{"compound": "Si-terminated NiSi₂(111) with one Si atom in the surface plane replaced by Pd", "method": "rev-vdW-DF2", "height of the palladium atom over the uppermost atoms of the pristine surface [Å]": -0.01, "off-centre displacement of the palladium atom [Å]": 0.01, "d_min(Pd–Ni) [Å]": 2.49, "d_min(Pd–Si) [Å]": 2.54, "Bader effective charge of Pd [e]": -0.36, "maximum host-atom displacement [Å]": 0.17}